## OH⁻-mediated Hf–O bond scission in the HfO2 model cluster Hf(OH)3-OHf(OH)3 in water, 3 extra explicit H2O, [etchant] = 1 M, hydrolysis pathway
PBE0-D3(BJ)/SMD//B3LYP-D4 results
remark: this method missed its lab check; includes the metal's uptake of water; the metal may hold too few waters; forms with a further bridge, which can be much lower, were left out
G_rel of the reactant complex (RC) at 25 °C, with the infinitely separated reactants set to zero: -114.5 kJ/mol
transition-state Gibbs energy with respect to the separated reactants (Hf–O scission, 25 °C): -65.9 kJ/mol
Gibbs energy ΔG of the post-reactive complex relative to the reactants at infinite separation (25 °C): -69.0 kJ/mol

## the reaction AlH2(CH3)* → AlH2* + CH3* on Al-terminated γ-TiAl(110)
r2SCAN+rVV10//rev-vdW-DF2 results
remark: the same calculation in rev-vdW-DF2 missed its lab check; the slab's lower magnetic state isn't used
forward barrier Ea,fwd, referenced to the adsorbed reactant: 1.00 eV
Ea,app (from the gas-phase reactant): -1.28 eV

## a 3-atom Mo cluster on bare cubic TaN(100), distorted, lowest form found, unreacted with the surface
GGA-PBEsol results
remark: the same calculation in r2SCAN+rVV10 missed its lab check; rests on an intact structure that is metastable against reacting with the surface; a soft, vacancy-free slab, unlike the real crystal
−E_form per atom of the adsorbed cluster, relative to isolated adatoms (positive = stable): 1.17 eV
detachment energy of one atom to an isolated adatom: 1.71 eV
energy per metal atom referenced to the bulk phase of the metal: 2.06 eV
per-atom atomization energy of the supported cluster, to free atoms and the bare surface: 5.06 eV

## amorphous In-Ga-Zn oxide (In:Ga:Zn = 1:2:1), O atom (bonded to 2 Ga and 1 Zn; 3.34 Å from the defect) at an O vacancy holding one H (charge -1; as H on metal; the missing O was bonded to 3 In and 1 Ga; nearest metals Ga at 2.3 Å, In at 2.3 Å, In at 2.4 Å, In at 2.5 Å and Zn at 3.1 Å)
r²SCAN results
remark: not checked against measurements; a learned potential made the glass; it may ionize in a larger cell; metals trap two of the electrons, and in HSE06 such forms are almost never as stable as charge +1; includes a lasting rearrangement of the glass; without the cell's charged background, about 0.2 eV higher per unit of positive charge; with the core hole its sign may differ
initial-state O 1s core-level binding energy shift relative to the O average in the defect-free film: -0.57 eV
initial-state oxygen 1s core-electron binding energy minus that of the same atom without the defect: 0.06 eV

## a-HfO2/a-Al2O3 interface with a nearby oxygen vacancy, at a depth of 1.9 Å in amorphous Al2O3 from interface 2, with 3 Al and 1 Hf nearest neighbors, EF = E_VBM of a-HfO2, relative to molecular O2
HISS results
remark: one site in one model; a nearby site is lower; a lower state of another sort isn't counted; not converged with the cell's size; a lower structure may be missing; not checked against measurements
E_f (q = +2): -2.24 eV

## hydrogen interstitial (H_i) in a-In-Ga-Zn-O with In:Ga:Zn = 2:3:1, OH species in charge state +1, O–Ga bond length 1.88 Å, O–In bond length 2.15 Å, nonbonded H···O 1.94 Å to the next O
r²SCAN results
remark: a learned potential made the glass; this method's wavenumbers just missed their lab check
harmonic ν(O-H): 3531 cm⁻¹
O–H bond length: 0.975 Å
QB(H): 0.61 e

## α-cristobalite SiO2(101) with 4.9 Q3 silanols (single Si-OH) per nm², reaction O-SiMe2(NMe2)* + O3 → O-SiMe2(NMeCH2-OOOH)* (oxidant's insertion; following O-H* + SiMe2(NMe2)2 → O-SiMe2(NMe2)* + HNMe2; the grafted Si is bonded to one O of the surface), 1.63 nm² surface cell
RPBE//r2SCAN+rVV10 results
remark: not checked against measurements; the surface has already gained unpaired spins
energy of adsorption before reaction, with negative values for bound states: -0.09 eV

## GaAl7N8 (space group Cm), Mo dopant on an Al site, chemically ordered alloy, 4b site, 4 N neighbors, mean bond length 1.89 Å
HSE results
PL FWHM (300 K, electron capture, initial charge +2): 0.63 eV

## amorphous InGaZnO4, O atom (bonded to 1 In and 2 Ga; 2.45 Å from the defect) at an O vacancy holding one H (charge -1; as H on metal; the missing O was bonded to 3 In and 1 Ga; nearest metals Ga at 1.5 Å, Zn at 1.9 Å, Ga at 2.2 Å, Zn at 3.2 Å and Ga at 3.3 Å)
r²SCAN results
remark: such values missed their lab check; a learned potential made the glass; metals trap two of the electrons, and in HSE06 such forms are almost never as stable as charge +1
¹⁷O quadrupolar coupling constant C_Q: 6.29 MHz
quadrupolar asymmetry: 0.34

## reaction Rh(Me-amd)(CO)* → Rh(Me-amd)* + CO* on Al/Rh-terminated RhAl(110), Me-amd: N,N'-dimethylacetamidinate
optB88-vdW//rev-vdW-DF2 results
remark: this method puts whole depositions too far uphill
reaction energy with each species adsorbed separately: 0.57 eV

## Cu solute at the Σ9 (221)[1-10] STGB in fcc Rh, substitutional at Rh site, 2.31 solute atoms/nm²
LAK + Landauer transport results
remark: the same calculation in r2SCAN missed its lab check on pure metals' clean boundaries; may not be converged
RA_doped − RA_clean: 0.088 fΩ m²
resistance-area product: 0.485 fΩ m²
average electron reflection coefficient: 52.5 %
Landauer conductance per unit area: 1.082 ×10¹⁵ S/m²

## HfN (space group Fm-3m), Au dopant on a Hf site
PBEsol on r2SCAN geometries results
remark: not checked against measurements
E_sol(Au), μ_Au = E_bulk(Au), μ_Hf = E_bulk(Hf): 6.22 eV

## P_Al in RuAl(110) (Al/Ru-terminated, site depth 4.2 Å)
RPBE on rescaled rev-vdW-DF2 geometries results
remark: the same calculation in rev-vdW-DF2 missed its lab check on pure metals
E_subst for P replacing Al, with μ(P) = E(PH3, gas) − (3/2)E(H2, gas) and μ(Al) = E(solid Al) per atom: 0.06 eV

## TaAs (space group I41md), free-standing [110] nanowire (d = 0.6 nm), Ta4As4 per period, 8 atoms in total
RPBE on rescaled r2SCAN geometries results
remark: this method missed its lab check on elements' work functions; partly reconstructed from the ideal cut
WF: 4.22 eV

## ZrB2 (space group P6/mmm), Ni dopant on a B site
optB86b-vdW on r2SCAN geometries results
remark: not checked against measurements; may not be converged with the cell's size
E_sol(Ni), μ_Ni = E_bulk(Ni), μ_B = E_bulk(B): 2.03 eV

## gaseous IrCl3(NH2)⁻, triplet, anion of: amidotrichloroiridium
ωB97X-D3(BJ) results
remark: a ground state's spin is unsure
shortest Ir–Cl bond length (central atom to ligand): 2.287 Å
max. central atom-ligand distance d(Ir-Cl): 2.335 Å
Ir–N distance: 1.906 Å
smallest ∠(Cl–Ir–Cl): 92 deg
largest Cl–Ir–Cl bond angle: 177 deg
minimum Cl-Ir-N angle: 88 deg